Simulation summary

gaseous SO2H2, name: dihydridodioxosulfur by binary-encounter-Bethe (BEB) theory on Hartree-Fock orbitals with an ωB97M-V threshold (remark: not checked against measurements) → total electron-impact ionization cross section Q_ion(200 eV) 4.99 Å², total electron-impact ionization cross section Q_ion(500 eV) 3.10 Å², total electron-impact ionization cross section Q_ion(1000 eV) 1.92 Å²
gaseous InF3(NCMe), name: (acetonitrile)trifluoroindium by binary-encounter-Bethe (BEB) theory on Hartree-Fock orbitals with an ωB97M-V threshold (remark: not checked against measurements; its ionization threshold is unsure) → total electron-impact ionization cross section Q_ion(200 eV) 10.6 Å², total electron-impact ionization cross section Q_ion(500 eV) 6.94 Å², total electron-impact ionization cross section Q_ion(1000 eV) 4.41 Å²
gaseous WF5Cl, name: chloropentafluorotungsten by binary-encounter-Bethe (BEB) theory on Hartree-Fock orbitals with an ωB97M-V threshold (remark: not checked against measurements; Hartree-Fock's electronic state may differ from DFT's) → total electron-impact ionization cross section Q_ion(200 eV) 9.39 Å², total electron-impact ionization cross section Q_ion(500 eV) 6.19 Å², total electron-impact ionization cross section Q_ion(1000 eV) 3.94 Å²
gaseous TiF4(NCMe), name: (acetonitrile)tetrafluorotitanium by binary-encounter-Bethe (BEB) theory on Hartree-Fock orbitals with an ωB97M-V threshold (remark: not checked against measurements; Hartree-Fock's electronic state may differ from DFT's) → total electron-impact ionization cross section Q_ion(200 eV) 10.6 Å², total electron-impact ionization cross section Q_ion(500 eV) 6.88 Å², total electron-impact ionization cross section Q_ion(1000 eV) 4.36 Å²
gaseous IrF5, name: iridium pentafluoride by binary-encounter-Bethe (BEB) theory on Hartree-Fock orbitals with an ωB97M-V threshold (remark: not checked against measurements; its ionization threshold is unsure; Hartree-Fock's electronic state may differ from DFT's) → total electron-impact ionization cross section Q_ion(200 eV) 7.83 Å², total electron-impact ionization cross section Q_ion(500 eV) 5.35 Å², total electron-impact ionization cross section Q_ion(1000 eV) 3.45 Å²
gaseous NbOCl3, name: trichlorooxoniobium by binary-encounter-Bethe (BEB) theory on Hartree-Fock orbitals with an ωB97M-V threshold (remark: not checked against measurements; Hartree-Fock's electronic state may differ from DFT's) → total electron-impact ionization cross section Q_ion(200 eV) 10.4 Å², total electron-impact ionization cross section Q_ion(500 eV) 6.18 Å², total electron-impact ionization cross section Q_ion(1000 eV) 3.76 Å²
gaseous NHF, name: fluorohydridonitrogen by binary-encounter-Bethe (BEB) theory on Hartree-Fock orbitals with an ωB97M-V threshold (remark: not checked against measurements) → total electron-impact ionization cross section Q_ion(200 eV) 2.69 Å², total electron-impact ionization cross section Q_ion(500 eV) 1.75 Å², total electron-impact ionization cross section Q_ion(1000 eV) 1.11 Å²
gaseous CoF3, name: cobalt trifluoride by binary-encounter-Bethe (BEB) theory on Hartree-Fock orbitals with an ωB97M-V threshold (remark: not checked against measurements; Hartree-Fock's electronic state may differ from DFT's) → total electron-impact ionization cross section Q_ion(200 eV) 5.12 Å², total electron-impact ionization cross section Q_ion(500 eV) 3.59 Å², total electron-impact ionization cross section Q_ion(1000 eV) 2.35 Å²
gaseous RhF4, name: rhodium tetrafluoride by binary-encounter-Bethe (BEB) theory on Hartree-Fock orbitals with an ωB97M-V threshold (remark: not checked against measurements; Hartree-Fock's electronic state may differ from DFT's) → total electron-impact ionization cross section Q_ion(200 eV) 6.75 Å², total electron-impact ionization cross section Q_ion(500 eV) 4.62 Å², total electron-impact ionization cross section Q_ion(1000 eV) 2.98 Å²